Computed values

Task: estimate the LAK on r²SCAN geometries result for Mn-doped Si (Fd-3m, 3.9×10²⁰ cm⁻³, 0.781 at.% substitutional Mn) (periodic charge-neutral doping, pristine r2SCAN lattice constants, SOC not included) (remark: not checked against measurements; the valence band edge is ill-defined).
Answer: theoretical mean energy of the second-lowest spin-majority Mn d level within the gap, measured from the valence-band maximum 0.64 eV, theoretical bottom of the second-lowest majority-spin Mn d level in the gap (above the valence band edge) 0.60 eV, theoretical top of the second-lowest majority-spin Mn d level in the gap (above the valence band edge) 0.76 eV, occupation of the second-lowest majority-spin Mn d level in the band gap 0.0 % and share on Mn of the second-lowest majority-spin Mn d level in the gap 29 %